PBEsol ΔSCF on r²SCAN+rVV10 geometries predicts that a surface O atom (bonded to H and Si, and to Ga of the adsorbate; 0.1 Å above the adsorbate-free surface's top heavy atom) beside intact adsorbed Ga(tBu)3 on α-cristobalite SiO$_2$(101) surface with 4.9 single silanol groups per nm² (coverage 0.61 per nm²) (remark: its lab check passed, but had no case like this) has a core-level O 1s binding energy (from the vacuum level of the adsorbate-free surface, calibrated to one measured line) of 538.61 eV and a core-level O 1s binding-energy shift (relative to the substrate's own line) of 0.67 eV.
RPBE ΔSCF on r²SCAN+rVV10 geometries predicts that an O atom (in C3CoO3; bonded to C, and to Ti of the surface; O-C 1.23 Å, O-surface Ti 2.11 Å) of reacted Co(CO)3(NO) (split into C3CoO3 (on Si and Ti), N (on Si and Ti) and O (on Si and Ti)) on clean (001) face of TiSi$_2$ in the C54 structure (coverage 0.64 per nm²) (remark: its lab check passed, but had no case like this; the thin slab distorts; the surface is metastable, as it has a lower form; other products may be lower) has a core-level O 1s binding energy (from the Fermi level, calibrated to one measured line) of 531.87 eV.
PBEsol ΔSCF on r²SCAN+rVV10 geometries predicts that an O atom (bonded to C) of intact adsorbed CO on clean (110)-oriented In$_{0.5}$Ga$_{0.5}$As surface (coverage 0.69 per nm²) (remark: its lab check passed, but had no case like this; the alloy is an ordered stand-in; less sure, as electrons probably drifted into a level that the hole pulls down) has a core-level O 1s binding energy (from the vacuum level of the adsorbate-free surface, calibrated to one measured line) of 538.94 eV.
r²SCAN ΔSCF on r²SCAN+rVV10 geometries predicts that a surface O atom (bonded to H and 2 Hf, and to Zr of the adsorbate; level with the adsorbate-free surface's top heavy atom) beside the adsorbed product of the step O-H* + ZrCp(NMe2)3 → O-Zr(C5H5)(NMe2)2* + HNMe2 on hydroxylated (001) surface of monoclinic HfO$_2$ with 7.6 bridging OH groups per nm² (coverage 0.95 per nm²) (remark: its lab check passed, but had no case like this; the product may have lower forms) has a core-level O 1s binding energy (from the vacuum level of the adsorbate-free surface, calibrated to one measured line) of 537.23 eV, a core-level O 1s binding-energy shift (relative to the substrate's own line) of 1.93 eV, an initial-state part of the O 1s shift (relative to the substrate's own line) of 1.08 eV and a final-state (screening) part of the O 1s shift (relative to the substrate's own line) of 0.85 eV.
RPBE ΔSCF on r²SCAN+rVV10 geometries gives an O atom (bonded to H and C; donating an H bond to O) of intact adsorbed acetylacetone (enol) on adsorbate-free Pd(111) (coverage 0.95 per nm²) (remark: its lab check passed, but had no case like this) a core-level O 1s binding energy (from the Fermi level, calibrated to one measured line) of 532.12 eV.
r²SCAN ΔSCF on r²SCAN+rVV10 geometries gives a surface O atom (bonded to O and 3 La; 1.4 Å below the adsorbate-free surface's top heavy atom) beside reacted ClF3 (split into ClF (on La) and 2 × F (on La)) on clean h-La$_2$O$_3$(0001) surface (coverage 0.83 per nm²) (remark: its lab check passed, but had no case like this; other products may be lower; a little less sure, as it converged slowly) a core-level O 1s binding energy (from the vacuum level of the adsorbate-free surface, calibrated to one measured line) of 536.15 eV.
r²SCAN ΔSCF predicts that an O atom (bonded to 3 Zr at 2.02 to 2.52 Å; 4.4 Å into the amorphous ZrO2 from the electrode's outer plane) in a stack of Pt(111)/a-ZrO$_2$/Pt(111) (remark: atoms' shifts narrowly missed their lab check; one small model of the interface; the oxide's binding energies are probably too high) has a core-level O 1s binding energy (from the Fermi level, calibrated to one measured line) of 528.82 eV.
r²SCAN ΔSCF on r²SCAN+rVV10 geometries gives an O atom (in C9H21O3Ti; bonded to C and Ti, and to Al of the surface; one of 2 alike) of the adsorbed product of the step O-H* + Ti(OiPr)4 → O-Ti(OiPr)3* + iPrOH on chlorinated (0001) surface of α-Al$_2$O$_3$ carrying 5.1 terminal (singly bonded) Cl and 5.1 bridging OH per nm² (coverage 0.73 per nm²) (remark: its lab check passed, but had no case like this; the product may have lower forms) a core-level O 1s binding energy (from the vacuum level of the adsorbate-free surface, calibrated to one measured line) of 538.75 eV, a core-level O 1s binding-energy shift (relative to the substrate's own line) of 0.62 eV, an initial-state part of the O 1s shift (relative to the substrate's own line) of 1.14 eV and a final-state (screening) part of the O 1s shift (relative to the substrate's own line) of -0.52 eV.
PBEsol ΔSCF on r²SCAN+rVV10 geometries gives a surface O atom (bonded to H and Zr, and to Zr of the adsorbate; 0.3 Å above the adsorbate-free surface's top heavy atom) beside intact adsorbed Zr(NEtMe)4 on hydroxylated (-111) surface of monoclinic ZrO$_2$ with 4.5 bridging OH groups per nm² (coverage 0.75 per nm²) (remark: its lab check passed, but had no case like this; a bond of the surface opens) a core-level O 1s binding energy (from the vacuum level of the adsorbate-free surface, calibrated to one measured line) of 536.32 eV and a core-level O 1s binding-energy shift (relative to the substrate's own line) of 1.49 eV.
PBEsol ΔSCF on r²SCAN+rVV10 geometries gives an O atom (bonded to O, and to W of the surface) of intact adsorbed O2 on bare W(110) (coverage 0.88 per nm²) (remark: its lab check passed, but had no case like this; at best metastable, as a reacted form is lower) a core-level O 1s binding energy (from the Fermi level, calibrated to one measured line) of 532.79 eV.
PBEsol ΔSCF on r²SCAN+rVV10 geometries predicts that a surface O atom (bonded to H and Si, and to Nb of the adsorbate; donating an H bond to O; 0.1 Å below the adsorbate-free surface's top heavy atom) beside intact adsorbed NbCl5 on Si(100)-(2×1):H,OH with one of each on every dimer and all OH along the same edge of the row (coverage 0.85 per nm²) (remark: its lab check passed, but had no case like this; the surface is metastable, as it has a lower form) has a core-level O 1s binding energy (from the vacuum level of the adsorbate-free surface, calibrated to one measured line) of 537.02 eV.
r²SCAN ΔSCF on r²SCAN+rVV10 geometries gives a surface O atom (bonded to 2 Ti, and to B of the adsorbate; level with the adsorbate-free surface's top heavy atom) beside intact adsorbed BF3 on bare anatase TiO2(101) (coverage 0.86 per nm²) (remark: its lab check passed, but had no case like this) a core-level O 1s binding energy (from the vacuum level of the adsorbate-free surface, calibrated to one measured line) of 536.33 eV, a core-level O 1s binding-energy shift (relative to the substrate's own line) of 0.75 eV, an initial-state part of the O 1s shift (relative to the substrate's own line) of -0.05 eV and a final-state (screening) part of the O 1s shift (relative to the substrate's own line) of 0.80 eV.
RPBE ΔSCF on r²SCAN+rVV10 geometries gives an O atom (bonded to H and C, and to Ta of the surface) of intact adsorbed acetylacetone (enol) on bare Ta(110) (coverage 0.81 per nm²) (remark: its lab check passed, but had no case like this) a core-level O 1s binding energy (from the Fermi level, calibrated to one measured line) of 533.57 eV.
HSE06 ΔSCF on r²SCAN+rVV10 geometries predicts that a surface O atom (bonded to 2 H and Al; donating an H bond to Cl, donating an H bond to O; level with the adsorbate-free surface's top heavy atom) beside intact adsorbed AlCl3 on AlN(0001), with OH on three in four of the top Al atoms and H2O on the rest (coverage 1.00 per nm²) (remark: its lab check passed, but had no case like this; the slab has an unscreened polarization field; the surface is metastable, as it has a lower form; the slab's own field lowers the top's lines by roughly 0.55 eV against the substrate's; a bond of the surface opens) has a core-level O 1s binding energy (from the vacuum level of the adsorbate-free surface, calibrated to one measured line) of 537.77 eV.
HSE06 ΔSCF on r²SCAN+rVV10 geometries gives a surface O atom (bonded to 2 Ga, and to Ga of the adsorbate; 0.3 Å above the adsorbate-free surface's top heavy atom) beside reacted GaMe3 (split into C2H6Ga (on O) and CH3 (on Ga)) on pristine (010) facet of β-phase Ga$_2$O$_3$ (coverage 0.73 per nm²) (remark: its lab check passed, but had no case like this; the surface is metastable, as it has a lower form; other products may be lower) a core-level O 1s binding energy (from the vacuum level of the adsorbate-free surface, calibrated to one measured line) of 537.23 eV and a core-level O 1s binding-energy shift (relative to the substrate's own line) of 0.94 eV.
HSE06 ΔSCF on r²SCAN+rVV10 geometries gives a surface O atom (bonded to Mo of the adsorbate; accepting an H bond from O; 2.0 Å above the adsorbate-free surface's top heavy atom) beside reacted MoF6 (turned into F6MoO (with O from the slab, on Zn)) on hydroxylated wurtzite ZnO(10-10) with 3.0 terminal OH, 3.0 bridging OH and 3.0 H$_2$O per nm² (coverage 0.75 per nm²) (remark: its lab check passed, but had no case like this; other products may be lower; less sure, as electrons probably drifted into a level that the hole pulls down) a core-level O 1s binding energy (from the vacuum level of the adsorbate-free surface, calibrated to one measured line) of 536.45 eV and a core-level O 1s binding-energy shift (relative to the substrate's own line) of 1.50 eV.
r²SCAN ΔSCF on r²SCAN+rVV10 geometries gives an O atom (bonded to N and Si of the surface) of adsorbed atomic O on β-Si3N4(0001) with 6.0 F and 6.0 NH per nm² (coverage 0.67 per nm²) (remark: its lab check passed, but had no case like this; a bond of the surface opens) a core-level O 1s binding energy (from the vacuum level of the adsorbate-free surface, calibrated to one measured line) of 537.75 eV.
r²SCAN ΔSCF on r²SCAN+rVV10 geometries predicts that a surface O atom (bonded to 2 In, and to Hf of the adsorbate; 0.8 Å below the adsorbate-free surface's top heavy atom) beside reacted HfCl4 (split into Cl3Hf (on In and O) and Cl (on In)) on In$_2$O$_3$(111) (bixbyite, hydroxylated, bridging OH: 3.4 nm⁻²) (coverage 0.56 per nm²) (remark: its lab check passed, but had no case like this; other products may be lower) has a core-level O 1s binding energy (from the vacuum level of the adsorbate-free surface, calibrated to one measured line) of 534.37 eV, a core-level O 1s binding-energy shift (relative to the substrate's own line) of 0.50 eV, an initial-state part of the O 1s shift (relative to the substrate's own line) of 0.45 eV and a final-state (screening) part of the O 1s shift (relative to the substrate's own line) of 0.05 eV.
LAK ΔSCF on r²SCAN geometries predicts that an O atom (bonded to 3 Hf at 2.02 to 2.13 Å; 2.7 Å from the defect's centre; 4.5 Å into the monoclinic HfO2(010) from the electrode's outer plane) at interstitial C (2.1 Å into the monoclinic HfO2(010) from the electrode's outer plane) in a stack of TiN(001)/monoclinic HfO$_2$(010)/TiN(001) capacitor (remark: atoms' shifts narrowly missed their lab check; one small model of the interface; the stack has a lower, rebuilt form; includes a wider rearrangement of the stack; atoms move off their sites; the oxide's binding energies are probably too high) has a core-level O 1s binding energy (from the Fermi level, calibrated to one measured line) of 530.60 eV.
PBEsol ΔSCF on r²SCAN+rVV10 geometries predicts that an O atom (bonded to 3 Co of the surface) of reacted SOCl2 (split into S (on Co), O (on Co) and 2 × Cl (on Co)) on adsorbate-free Co(0001) (coverage 1.19 per nm²) (remark: other products may be lower) has a core-level O 1s binding energy (from the Fermi level, calibrated to one measured line) of 529.67 eV.
r²SCAN ΔSCF on r²SCAN+rVV10 geometries gives an O atom (in H2O; bonded to 2 H, and to In of the surface; donating an H bond to O) of reacted H2O2 (split into O (on P) and H2O (on In)) on clean (110)-oriented InP surface (coverage 0.68 per nm²) (remark: its lab check passed, but had no case like this; other products may be lower) a core-level O 1s binding energy (from the vacuum level of the adsorbate-free surface, calibrated to one measured line) of 537.60 eV.
HSE06 ΔSCF on r²SCAN+rVV10 geometries gives a surface O atom (bonded to 2 Ta, and to Ta of the adsorbate; 2.0 Å below the adsorbate-free surface's top heavy atom) beside the adsorbed product of the step O-H* + O-TaCl4* → (O)2TaCl3* + HCl (earlier: TaCl5 binds at O-H and loses Cl as HCl) on amorphous Ta$_2$O$_5$ with a surface OH density of 4.7 nm⁻² (coverage 0.79 per nm²) (remark: its lab check passed, but had no case like this; one small patch, and a learned potential made the glass; the surface is metastable, as it has a lower form; the product may have lower forms) a core-level O 1s binding energy (from the vacuum level of the adsorbate-free surface, calibrated to one measured line) of 534.83 eV and a core-level O 1s binding-energy shift (relative to the substrate's own line) of -0.49 eV.